First-principles data

According to Boltzmann equation in PBEsol, AlCu$_2$GaS$_4$ (I$\bar{4}$) (temperature: 300) has a mean κ$_L$ at 300 K (BTE, PBEsol) of 10.86 W/m-K, a smallest principal value of the PBEsol BTE lattice thermal conductivity tensor at 300 K of 10.46 W/m-K, a ratio of κ$_{ph}$ in the most conductive direction to that in the least conductive (300 K, Boltzmann equation, PBEsol) of 1.06, a mean relative phonon linewidth at 300 K (BTE, PBEsol) of 2.70 % and a relative contribution of phonon coherences to the lattice thermal conductivity at 300 K (BTE, PBEsol) of 1.00 %.
According to DFT (r2SCAN), Al$_2$N$_2$O$_3$SiSr (P2$_1$2$_1$2$_1$) has an aa component of the lattice thermal conductivity tensor at 300 K (BTE with r2SCAN force constants) of 3.08 W/m-K, a b-axis lattice thermal conductivity at 300 K from the Boltzmann transport equation with r2SCAN of 3.11 W/m-K, a c-axis κ$_{lat}$ at 300 K from first-principles Boltzmann transport (r²SCAN) of 2.28 W/m-K, a thermal-conductivity-weighted median phonon mean free path at 300 K from r2SCAN BTE calculations of 8.4 nm, a κ$_L$ (avg., isotopically pure, 300 K, r2SCAN-BTE) of 2.86 W/m-K and a four-phonon scattering fraction for heat-carrying modes at 300 K from the Boltzmann transport equation with r2SCAN of 10.7 %.
According to r²SCAN+U, from the elastic constants, CrLi$_4$O$_6$Sb (C2) has a longitudinal sound velocity v$_l$ (polycrystalline average) of 6.76 km/s, a S-wave velocity V$_S$ of the polycrystalline aggregate of 3.99 km/s and a Debye temperature (T$_D$) derived from the elastic tensor of 615 K.
At the r²SCAN+rVV10 level, CuPrSe$_3$Sr (Pnma) shows a B$_0$ of 51 GPa.
At the DFT (r2SCAN) level, BaGa2GeS6 (P1) shows a shear modulus G of 18 GPa and a modulus of elasticity in tension of 47 GPa.
At the hybrid DFT (HSE06) level, Ga2AlAs3 (I-4m2) shows a calculated E$_g$ (direct) of 1.82 eV.
At the hybrid DFT (HSE06) level, CsY3O5 (Pnma) shows a cell volume per atom of 18 Å³/atom.
At the DFT (r2SCAN) level, the Sn$_2$Y (010) surface (Cmmm) shows a surface energy of 0.3 J m-2.